Simulation summary

compound, system, method, remark, entropy of sublimation at 298 K and 1 bar [J/(mol K)]
solid Fe(C5H4I)(C5H5) (C5H4I has SMILES Ic1cc[cH-]c1), "molecular crystal, space group Pc, 4 formula units per primitive cell", rev-vdW-DF2, "this method missed its lab check on differences between like compounds; probably too high, as the crystal has no thermal expansion or disorder", 197